Computed values

When SnTe (NaCl type, Fm-3m) is measured, the band gap is 0.18 eV (300 K). We ran HSE06 on SnTe (Pnma) and found that its calculated band gap is 0.52 eV. When bulk ZnO (phase not stated) is measured, the band gap is 3.2 eV (probably optical gap). We ran r2SCAN on a (1 1 0) slab of rocksalt ZnO (Fm-3m) (9.1 Å thick layer) and found that its calculated band gap is 0.45 eV. When a (1 1 0) slab of L21 TiPd2In (9.0 Å thick layer) is calculated with MS-B86bl, the calculated band gap is 0.00 eV. We ran SG4 on cubic Zr-Rh-Zn-In compound ZrRhZnIn (F-43m) and found that its calculated band gap is 0.00 eV. When bulk RhBi2 (phase not stated) is measured, the band gap is 0 eV (a metal, no gap). When a (0 0 1) slab of monoclinic Rh-Bi compound RhBi2 (P21/c) (9.3 Å thick layer) is calculated with HSE06, the calculated band gap is 0.00 eV. We ran HSE06 on a (0 1 0) slab of monoclinic Bi3AsTe3 (P21/m) (4.3 Å thick layer) and found that its calculated band gap is 0.77 eV. When Ga4N3As (Cm) is calculated with HSE06, the calculated band gap is 0.00 eV. We ran r2SCAN on a (0 1 0) slab of orthorhombic MgOsO4 (magnesium osmium oxide) (Cmmm) (9.7 Å thick layer) and found that its calculated band gap is 0.00 eV.